## CdGa4N4O in P3m1
DD-r2SCANH with spin-orbit coupling results
computed band gap: 2.28 eV

## magnesium mercury telluride Mg2HgTe3 in Cc
HSE results
computed band gap: 2.07 eV

## GeSbTe in P3m1
HSEsol results
remark: without spin-orbit coupling
computed band gap: 0.19 eV

## GeS in Cmcm
HSE06 with spin-orbit coupling results
computed band gap: 0.39 eV
experiment: GeS (orthorhombic, Pnma): band gap = 1.8 eV

## HfZr7O12S4 in P2221
HSE results
computed band gap: 2.01 eV

## bismuth zirconium titanium oxide Bi8Zr3Ti5O28 in P1
HSE results
computed band gap: 4.01 eV

## Ge3SiO8 in Cmmm
GGA-PBEsol results
computed band gap: 2.23 eV

## hafnium oxide HfO2 in Pbca
HSE results
computed band gap: 5.66 eV
experiment: HfO2 (monoclinic, P21/c): band gap = 5.7 eV